Calculated properties

HSE06 predicts that Au2 Cd1 Se1 Si1 Te3 (Cm, #8) (at the lattice parameters of Ag2CdSiSeTe3) has a calculated direct band gap of 0.405 eV. r²SCAN gives Mg4SnSe2Te3 (R3m) a unit cell dimension a of 4.128 angstrom, a c of 51.27 angstrom, a density of 4.981 g cm⁻³, a mean distance to the closest neighbouring atom of 2.904 angstrom, a shortest bond length from Te to its first coordination sphere of 2.935 angstrom and a first-shell Te bond distance (max.) of 3.138 angstrom. LAK predicts that Cu1 N1 Zr2 (R-3m, #166) has a calculated bandgap energy of 0.00 eV. M06-SX predicts that N2 Sr1 Zr1 (R-3m, #166) has a calculated bandgap energy of 1.33 eV. GAM gives As1 Ga6 P2 Sb3 (P3m1, #156) (+1.2% strain applied along the [0001] axis) a wavenumber of the lowest-lying optical phonon at the Brillouin zone centre (negative if imaginary) of 32.57 cm-1. r²SCAN gives Fe1 In1 La2 O6 (R-3, #148) (at the lattice parameters of La2GaFeO6) a maximum local spin moment of 4.002 μB. BEEF-vdW predicts that Cu1 S2 Se1 Sn1 Y1 (Cc, #9) has a heat of formation of -1.08 eV/atom. r²SCAN+D3(BJ)-ATM gives Ca1 H6 Mg2 (P4/mmm, #123) (under biaxial strain of +1.6% in the (110) plane) an ε(0) of 12.5. HSEsol gives Cs1 Li1 Mn1 Te2 (I-4m2, #119) (under biaxial strain of +1.6% in the (001) plane) (remark: not the ground state) a volume of 32.4 A^3/atom. PBEsol gives Cu3 Pt2 Sr1 (P6/mmm, #191) a DOS within ~0.2 eV of E_F of 0.396 states/eV per atom, a Voigt–Reuss–Hill shear modulus of 54.11 GPa, an E_Hill of 142.4 GPa, an elastic stiffness constant C11 of 174.1 GPa, an elastic stiffness constant C12 of 86.48 GPa and an elastic stiffness constant C13 of 99.41 GPa. PBEsol gives Cs2BiOF5 (I4mm) (on the lattice of Cs2VOF5) (remark: without LO-TO splitting) a maximum zone-center phonon frequency (no LO-TO splitting) of 683 cm-1. PBEsol gives zinc-blende ZnS (F-43m) (-1% uniaxial strain along [001]) an E_strained − E_unstrained of 0.427 meV atom⁻¹ and a uniaxial stress (+ tensile, − compressive) of -0.558 GPa. SOGGA gives CsKO2Cl (Cm) a volume of 26.5 A^3/atom. WC gives Nb1 P1 V1 (P-62m, #189) a DOS within ~0.2 eV of E_F of 0.518 states/eV per atom. PBEsol predicts that Na1 P2 Rb1 Zn2 (P-3m1, #164) has a conduction-band effective mass of 0.14 m₀. HSE06 predicts that Li3CeBi2 (P-3m1) has a maximum local spin moment of 1.012 μB. PBEsol predicts that Al3 As2 P1 (Imm2, #44) (remark: doubtful) has a conduction-band effective mass of 0.31 m₀. rVV10 gives Cu1 Mo2 (I4/mmm, #139) (at the lattice parameters of Mo2Al) a calculated bandgap energy of 0.00 eV. r²SCAN predicts that tetragonal zircon BiVO4 (I4_1/amd, #141) (+1.6% (001) biaxial strain, out-of-plane dimension fixed) has a mean distance to the closest neighbouring atom of 1.839 angstrom, a shortest bond length from Bi to its first coordination sphere of 2.437 angstrom and a first-shell Bi bond distance (max.) of 2.510 angstrom. HSE06 predicts that Au3 Cd1 Mg2 Zn2 (Immm, #71) has a wavenumber of the lowest-lying optical phonon at the Brillouin zone centre (negative if imaginary) of 39.59 cm-1. r²SCAN+rVV10 gives In1 Sb2 Sc1 Se6 (R3m, #160) a heat of formation of -0.77 eV/atom. HSE06 gives Ca1 Lu2 N1 Sb1 (P4/mmm, #123) (remark: doubtful: it includes the strain energy of another functional's geometry) a heat of formation of -1.00 eV/atom. PBEsol predicts that Mg2CdZn2Se5 (Imm2) has a conduction-band effective mass of 0.12 m₀. OFR2 predicts that Ni1 Ru1 Sc2 (P4/mmm, #123) has a heat of formation of -0.56 eV/atom.